Simulation summary

Within DFT-PBEsol, a neutral Li interstitial (Li_i) in Li2IrReO6 (#146) (40-atom supercell) is found to have a largest shift of a host atom of 0.534 Å.

VNb$_4$Ta$_3$C$_2$N$_6$ (Cm) was studied in MACE-MPA-0 (machine-learned potential), where its shear modulus (Hill average) equals 124.9 GPa, its Young's modulus (Hill average) equals 333.0 GPa, its highest zone-centre vibration of the computed cell equals 570.1 cm⁻¹, its energy of mixing from Ta3Nb4VN8 and Ta3Nb4VC8 in the Cm structure equals 24.12 meV/atom, its Poisson's ratio (Hill average) equals 0.333 and its longitudinal speed of sound in a polycrystal equals 6.972 km/s.

Within SevenNet-0+D3(BJ) (machine-learned potential), a neutral missing tellurium atom in a sheet of Sc$_2$Se$_2$Te (35 atoms per supercell, pure elements as reference) is found to have a defect formation energy of 1.64 eV.

A two-dimensional (2D) nanosheet of ordered WSe$_{1.5}$S$_{0.5}$ (Cm) (1-layer slab) was studied in DFT-r2SCAN (remark: doubtful), where its ionization energy equals 5.61 eV.

Within PW91, aluminum replacing zinc in cubic ZnRbF$_3$ (1/8 substitution) (remark: doubtful) is found to have a net spin moment of the cell of 0.293 μB and a largest spin moment on one atom of 0.020 μB.

Within DFT (LDA), phosphorus replacing selenium (site 2 of 3) in ReMo$_3$S$_5$Se$_3$ (Pm) (1/6 substitution) (remark: doubtful) is found to have a density of states within about 0.4 eV of the Fermi level of 0.186 states/eV per atom.

Within MACE-MPA-0 (machine-learned potential), a sheet of MoWTe4 is found to have an energy of mixing from MoTe2 and WTe2 as such sheets of 4.168 meV/atom.

Sn$_3$VO$_8$ (Immm) was studied in DFT-PBE, where its density equals 6.176 g/cm³, its mean distance to the nearest neighbour equals 2.004 Å, its lattice constant a equals 6.377 Å, its lattice constant b equals 6.714 Å, its lattice constant c equals 6.720 Å and its mean distance from V to its 6 nearest neighbours equals 1.972 Å.